Computed values

1. RuAl in Pm-3m, Mo on Al's site, rich limits set by the pure elements or spontaneous vacancies, ignoring other compounds: optB86b-vdW on r2SCAN geometries (remark: not checked against measurements) solution energy of Mo under Ru-rich conditions, relative to bulk Mo -0.61 eV, solution energy of Mo under Al-rich conditions, relative to bulk Mo 0.65 eV
2. porous OSG low-k dielectric (SiCOH) with Si:CH3 = 3:2 (represented by Si27C18O45H54), one HF molecule, site of lowest insertion energy in one supercell, nearest atom of the unperturbed glass 2.67 Å from its center, tightest contact H–O 1.63 Å: rev-vdW-DF2 on r2SCAN+rVV10 geometries (remark: not checked against measurements; the glass is a bond-switching model) energy of solution from the gas phase (negative if energetically favourable) -0.54 eV